[HSE06-D3//r²SCAN+rVV10] atomic F adsorbed on α-quartz SiO2(0001) with 9.7 F per nm², surface concentration 0.70E14 cm-2 (remark: not checked against measurements; a bond of the surface opens): adsorption energy (negative if bound) = -0.68 eV, adsorption energy with respect to 1/2 F₂(g) = 0.09 eV
[rev-vdW-DF2//r²SCAN+rVV10] GaMe3 adsorbed on Si(100)-(2×1), with one NH2 and one H on each dimer, and every NH2 on the same side of the row, molecular adsorbate, areal density 0.85 nm⁻² (remark: not checked against measurements): adsorption energy (negative if bound) = -0.86 eV